Calculated properties

Within r²SCAN+rVV10, In7NiSe8 (indium nickel selenide) (space group Cm, no. 8) (distant dopant pair) (remark: doubtful: the cells may differ in a second way, such as a distortion that only some of them made, so their differences needn't come from the stated change) is found to have a pair interaction energy E_int (negative values indicate attraction) of -0.431 eV.
Mg7AgSi4 (space group P-1) (close pair) was studied in r²SCAN+rVV10 (remark: doubtful: it includes the strain energy of another functional's geometry), where its pair interaction energy E_int (negative values indicate attraction) equals 0.095 eV.
Within PET-MAD-S 1.6 (machine-learned potential), Ta4Nb2Si2C7P (space group Pm) (close pair) (remark: doubtful: the cells may differ in a second way, such as a distortion that only some of them made, so their differences needn't come from the stated change) is found to have a pair interaction energy E_int (negative values indicate attraction) of -3.166 eV.
Si10C9Br (space group P3m1, no. 156) (middle dopant–dopant configuration) was studied in SevenNet-l3i5 (machine-learned potential), where its pair interaction energy E_int (negative values indicate attraction) equals 0.419 eV.
La3MnRu5Sb6 (lanthanum manganese ruthenium antimonide) (space group P2, no. 3) (distant dopant pair) was studied in optPBE-vdW (remark: doubtful: it includes the strain energy of another functional's geometry), where its pair interaction energy E_int (negative values indicate attraction) equals 0.115 eV.
Cd3Hg2ZnSbSe5 (space group Cm, no. 8) (distant dopant pair) was studied in r²SCAN+D3(BJ) (remark: doubtful: it includes the strain energy of another functional's geometry), where its pair interaction energy E_int (negative values indicate attraction) equals 0.019 eV.
Within r²SCAN+rVV10, Cs3Li3Fe3AsS5 (space group P-1, no. 2) (two dopants in close proximity) (remark: doubtful: it includes the strain energy of another functional's geometry) is found to have a pair interaction energy E_int (negative values indicate attraction) of -0.495 eV.
the La-Ti-Ni compound LaTi7Ni4 (space group Cm, no. 8) (two dopants in close proximity) was studied in r²SCAN+SOC (remark: doubtful: it includes the strain energy of another functional's geometry), where its pair interaction energy E_int (negative values indicate attraction) equals -0.880 eV.
V9Zn2Si16 (vanadium zinc silicide) (space group P1, no. 1) (two dopants in close proximity) was studied in PET-OMat-S (machine-learned potential), where its pair interaction energy E_int (negative values indicate attraction) equals -0.041 eV.
Within DFT-LDA, Mg9AlPd4Cu2 (space group P1) (close pair) (remark: doubtful: it includes the strain energy of another functional's geometry) is found to have a pair interaction energy E_int (negative values indicate attraction) of 0.133 eV.
the Ti-Sn compound Ti17Sn (space group P6/mmm, no. 191) (two dopants in close proximity) was studied in hybrid DFT (HSE06) (remark: doubtful: it includes the strain energy of another functional's geometry), where its pair interaction energy E_int (negative values indicate attraction) equals 0.718 eV.
Within optB86b-vdW, Al4GaB7P12 (space group P3m1) (far pair) (remark: doubtful: it includes the strain energy of another functional's geometry) is found to have a pair interaction energy E_int (negative values indicate attraction) of -0.617 eV.
Within r²SCAN+SOC, TaMo7Ga4C4 (tantalum molybdenum gallium carbide) (space group C2/m, no. 12) (two dopants in close proximity) (remark: doubtful: it includes the strain energy of another functional's geometry) is found to have a pair interaction energy E_int (negative values indicate attraction) of -0.017 eV.
ordered PdAl0.875Ga0.125 (space group I4/mmm, no. 139) (two dopants in close proximity) was studied in HSEsol (remark: doubtful: it includes the strain energy of another functional's geometry), where its pair interaction energy E_int (negative values indicate attraction) equals 0.001 eV.
Mg2Cu4Si2S2SbTe5 (space group P1, no. 1) (middle dopant–dopant configuration) was studied in DFT (PBEsol), where its pair interaction energy E_int (negative values indicate attraction) equals -0.010 eV.
Within rVV10, Ta5CdSe12 (tantalum cadmium selenide) (space group P3, no. 143) (two dopants in close proximity) (remark: doubtful: the cells may differ in a second way, such as a distortion that only some of them made, so their differences needn't come from the stated change) is found to have a pair interaction energy E_int (negative values indicate attraction) of -0.435 eV.
the Nb-Ta-Ir compound Nb4TaIr11 (space group Amm2, no. 38) (two dopants in close proximity) was studied in PET-OMat-S (machine-learned potential), where its pair interaction energy E_int (negative values indicate attraction) equals 0.241 eV.
Within DFT-LDA, the Hf-Nb-Mn-Ru compound HfNb5Mn4Ru2 (space group Imm2, no. 44) (middle dopant–dopant configuration) (remark: doubtful: it includes the strain energy of another functional's geometry) is found to have a pair interaction energy E_int (negative values indicate attraction) of -0.261 eV.
Within HISS, Ir7SbSi10 (space group Cm) (close pair) (remark: doubtful: it includes the strain energy of another functional's geometry) is found to have a pair interaction energy E_int (negative values indicate attraction) of -0.764 eV.
Within hybrid DFT (HSE06), MgZn3Sn2SO7 (space group Cm, no. 8) (two dopants in close proximity) (remark: doubtful: the reference from which the result counts may be unsound) is found to have a pair interaction energy E_int (negative values indicate attraction) of -0.173 eV.
Within CHGNet 0.3.0 (machine-learned potential), ZnW8N9 (space group R3m) (close pair) is found to have a pair interaction energy E_int (negative values indicate attraction) of -0.146 eV.
the Ta-Ir-Al compound TaIr8Al27 (space group Cm, no. 8) (two dopants in close proximity) was studied in HSEsol (remark: doubtful: it includes the strain energy of another functional's geometry), where its pair interaction energy E_int (negative values indicate attraction) equals 0.024 eV.
Within rVV10, Ge3Bi12Si2Te19 (space group Cm, no. 8) (two dopants in close proximity) (remark: doubtful) is found to have a pair interaction energy E_int (negative values indicate attraction) of -0.822 eV.
Within DFT (r2SCAN), Mg2Zn4S5N (space group Cm, no. 8) (middle dopant–dopant configuration) is found to have a pair interaction energy E_int (negative values indicate attraction) of -0.243 eV.
Within SCAN+rVV10, the Ta-Sc-V compound Ta4ScV7 (space group Cmm2, no. 35) (two dopants in close proximity) (remark: doubtful: it includes the strain energy of another functional's geometry) is found to have a pair interaction energy E_int (negative values indicate attraction) of -0.333 eV.
Within hybrid DFT (HSE06), Na2Tl6TeBr7 (space group Imm2, no. 44) (two dopants in close proximity) (remark: doubtful: it includes the strain energy of another functional's geometry) is found to have a pair interaction energy E_int (negative values indicate attraction) of -1.109 eV.
Within vdW-DF-cx, La8SiSb5Bi2 (space group Fmmm, no. 69) (middle dopant–dopant configuration) (remark: doubtful: it includes the strain energy of another functional's geometry) is found to have a pair interaction energy E_int (negative values indicate attraction) of 0.012 eV.
La8Sb2Se5S (space group Cm, no. 8) (distant dopant pair) was studied in HSE12s (remark: doubtful: it includes the strain energy of another functional's geometry), where its pair interaction energy E_int (negative values indicate attraction) equals 0.036 eV.
Within DFT (PBEsol), Li5PbNb2O8 (lithium lead niobium oxide) (space group P2, no. 3) (middle dopant–dopant configuration) (remark: doubtful: the cell, or its vacuum, may be too small for this result) is found to have a pair interaction energy E_int (negative values indicate attraction) of -0.985 eV.
Within DFT (PBEsol), the Zr-Zn-Pd-Ag compound Zr2ZnPd8Ag (space group I4mm, no. 107) (middle dopant–dopant configuration) (remark: doubtful: the result may have an error that comes from the set-up or the analysis) is found to have a pair interaction energy E_int (negative values indicate attraction) of -0.909 eV.
Within PET-OMat-S (machine-learned potential), Ba4Mg2AsO5 (space group P1, no. 1) (middle dopant–dopant configuration) is found to have a pair interaction energy E_int (negative values indicate attraction) of -1.918 eV.
Ca4Mg2Pd5AuAs8 (space group Amm2, no. 38) (two dopants in close proximity) was studied in TM (remark: doubtful: it includes the strain energy of another functional's geometry), where its pair interaction energy E_int (negative values indicate attraction) equals 0.011 eV.